{"formula": "CuAc2RbTeSe3", "sg": "Cmcm, #63", "case": "element: Rb", "xc": "PBEsol, harmonic", "Rb RMS thermal displacement per Cartesian direction at 298 K from PBEsol [angstrom]": 0.175}